- RbY2TlTe4 (P-6m2): DFT-LDA (remark: doubtful: it includes the strain energy of another functional's geometry) formation enthalpy -1.19 eV per atom
- In2MgBaGe (Imm2): HSE12s electronic DOS in a window of about ±0.2 eV centered on the Fermi energy 0.264 states/eV per atom
- LiNbO3-type ZnGeO3 (R3c), +1.8% shear strain between [1-100] and [11-20]: r²SCAN calculated lowest direct bandgap 2.432 eV
- Ga2TaNbO8 (Cm): r²SCAN ε(0) 14.2